formula & space group & functional & volume [Å³/atom] \\
\hline
TiSiO$_{4}$ & F-43m & SevenNet-l3i5 (machine-learned potential) & 21.0 \\